Computed values

Q: What does r2SCAN give for Si impurity at a Σ19 [1-10](331) symmetric tilt GB in fcc Al (solute on the Al site 1.9 Å away from the interface plane, boundary area of 0.87 nm² per solute atom) (remark: this method missed its lab check)?
A: The ΔE_seg (bulk Al substitutional reference, negative = exothermic segregation) is -0.05 eV.